Simulation summary

With rSCAN, we obtain for ordered CuIn0.5Al0.5SSe (P1, no. 1) (remark: doubtful: it includes the strain energy of another functional's geometry) an E_form of -0.7 eV per atom.
With MS-PBEl, we obtain for Al3Cu2PtCo2 (Pmm2, no. 25) (remark: doubtful: it includes the strain energy of another functional's geometry) an E_form of -0.4 eV per atom.
Calculations on C10H4Bi2S2 (P21/c, no. 14) ((001)-plane biaxial strain: +2%, cell clamped out of plane) with SG4 yield a DOS within ~0.4 eV of EF of 0.104 states/eV per atom.
Calculations on CuRh3Sc4 (P4/mmm, no. 123) with MACE-MPA-0 (machine-learned potential) yield a mean atomic volume of 17 A^3/atom.